With r²SCAN, we obtain for tetragonal TiZnPb₂ in P4/mmm (remark: doubtful) an average Fermi velocity of 5.392 10⁵ m/s.
Calculations on orthorhombic CaZn in Cmcm (+3.6% shear strain between [100] and [010]) with DFT-LDA (remark: doubtful) yield an average Fermi velocity of 4.434 10⁵ m/s.
With DFT-LDA, we obtain for TiWB2 in Amm2 (remark: doubtful) an average Fermi velocity of 4.565 10⁵ m/s.
With GW (G₀W₀@PBE), we obtain for MgGa3 in Pm-3m (remark: doubtful) an average Fermi velocity of 12.88 10⁵ m/s.
With GGA-PBEsol, we obtain for trigonal AuNiIn₂ in P3m1 (remark: doubtful) an average Fermi velocity of 5.435 10⁵ m/s.
With rSCAN, we obtain for cubic ScAs (scandium arsenide) in Pm-3m (on the lattice of ScSb) (remark: doubtful) an average Fermi velocity of 3.034 10⁵ m/s.
Calculations on tetragonal CsO2 in I4/mmm (+1.2% biaxial strain in the (001) plane) with GGA-PBEsol yield an average Fermi velocity of 1.000 10⁵ m/s, a strain energy per atom of 0.591 meV/atom and an average in-plane stress (tensile positive) of 0.625 GPa.
With HSE, we obtain for cubic AuSnSb in F-43m an average Fermi velocity of 7.267 10⁵ m/s.
With OFR2, we obtain for cubic TiMo in Fd-3m (remark: doubtful) an average Fermi velocity of 3.807 10⁵ m/s.
Calculations on hcp magnesium (+3% biaxial strain in the (0001) plane, other dimensions held) with r²SCAN yield an average Fermi velocity of 10.33 10⁵ m/s and an average in-plane stress (tensile positive) of 2.685 GPa.
Calculations on trigonal AuAgIn₂ in P3m1 (on the lattice of AuCuIn2) with GGA-PBEsol (remark: doubtful) yield an average Fermi velocity of 7.899 10⁵ m/s.
With GGA-PBEsol, we obtain for MgBi in P63/mmc an average Fermi velocity of 7.165 10⁵ m/s.
With GGA-PBEsol, we obtain for LiZnIn2 in R-3m (remark: doubtful) an average Fermi velocity of 8.930 10⁵ m/s.
Calculations on α-Ta2C in P-3m1 (+3% biaxial strain in the (11-20) plane) with GW (G₀W₀@PBEsol) (remark: doubtful) yield an average Fermi velocity of 3.610 10⁵ m/s.
With GGA-PBEsol, we obtain for cubic VPt₃ in Pm-3m (+2% biaxial strain in the (001) plane) (remark: doubtful) an average Fermi velocity of 2.449 10⁵ m/s.
Calculations on tetragonal Au₂CuAs in P4/mmm with AM05 (remark: doubtful) yield an average Fermi velocity of 8.276 10⁵ m/s.
Calculations on rhombohedral BaSrIrMg in R3m (-2.4% biaxial strain in the (0001) plane) with r²SCAN (remark: doubtful) yield an average Fermi velocity of 3.269 10⁵ m/s.
With optB88-vdW, we obtain for orthorhombic AsTe in Cmcm (remark: doubtful) an average Fermi velocity of 11.21 10⁵ m/s.
Calculations on L12 Cu₃Ag with HSE03 (remark: doubtful) yield an average Fermi velocity of 11.07 10⁵ m/s.
Calculations on rhombohedral SrPd₂In in R-3m with TASK (remark: doubtful) yield an average Fermi velocity of 7.614 10⁵ m/s.
Calculations on Np in P4/nmm with WC (remark: doubtful) yield an average Fermi velocity of 2.106 10⁵ m/s.
Calculations on γ-CuTi-type TiAg (+0.8% uniaxial strain along [110]) with GGA-PBEsol (remark: doubtful) yield an average Fermi velocity of 3.744 10⁵ m/s.
With SCAN, we obtain for tetragonal Au₂CuIn in P4/mmm (on the lattice of Ni2CuIn) (remark: doubtful) an average Fermi velocity of 13.11 10⁵ m/s.
With vdW-DF2, we obtain for hexagonal HgTe (mercury telluride) in P6₃/mmc (at 4 GPa) an average Fermi velocity of 2.885 10⁵ m/s.
Calculations on orthorhombic PTe in Cmcm with rev-vdW-DF2 (remark: doubtful) yield an average Fermi velocity of 10.29 10⁵ m/s.
With PBEsol+D3, we obtain for orthorhombic CdGa₃ in Cmmm (remark: doubtful) an average Fermi velocity of 11.67 10⁵ m/s.
With TPSS, we obtain for tetragonal Ni₂AuZn in I4/mmm (-2.25% biaxial strain in the (001) plane) an average Fermi velocity of 3.171 10⁵ m/s.
Calculations on tetragonal ZrTlAl₂ in P4/mmm with vdW-DF2 (remark: doubtful) yield an average Fermi velocity of 5.736 10⁵ m/s.
With GGA-PBEsol, we obtain for cubic TaW₂Cu in Fm-3m (remark: doubtful) an average Fermi velocity of 2.480 10⁵ m/s.
With AM05, we obtain for cubic Ti₃Sn in Pm-3m (+3.38% shear strain between [110] and [001]) (remark: doubtful) an average Fermi velocity of 1.890 10⁵ m/s.
Calculations on SrTaO2 in C2/m (on the lattice of CaTaO2) with r²SCAN (remark: doubtful) yield an average Fermi velocity of 6.400 10⁵ m/s.
Calculations on monoclinic Ni₂CuAl in P2/m with LAK (remark: doubtful) yield an average Fermi velocity of 3.241 10⁵ m/s.